Computed values

the surface reaction CH3OH(ads) → CH3(ads) + OH(ads) on CO-covered Ir(111) (3.9 CO per nm²) (1.03 nm² of surface per periodic cell) was studied in r2SCAN+rVV10//rev-vdW-DF2 (remark: the same calculation in rev-vdW-DF2 missed its lab check on clean surfaces' barriers), where its E_TS − E_IS, with the adsorbed reactant as initial state equals 2.10 eV, its reverse barrier referenced to the products adsorbed separately equals 2.09 eV, its transition-state energy referenced to the vapor-phase reactant equals 1.29 eV and its transition-state energy relative to that on the clean surface, both referenced to the gas phase equals -0.12 eV.

Within RPBE//rev-vdW-DF2, the surface reaction HCOOH* → COOH* + H* over Mo(321) in the presence of 1.8 adsorbed acac groups per nm² (1.67 nm² cell, acac: acetylacetonate) (remark: the layer has a lower arrangement that the search missed) is found to have an E_TS − E_IS, with the adsorbed reactant as initial state of 0.41 eV and a reverse barrier referenced to the products adsorbed separately of 0.64 eV.